Simulation summary

We ran r2SCAN+rVV10 on Cs2CuPSe4 [C2] and found that its theoretical electronic band gap is 1.42 eV.